[r2SCAN+rVV10] OsSSb (P2₁/c, no. 14): enthalpy of formation = -0.35 eV atom⁻¹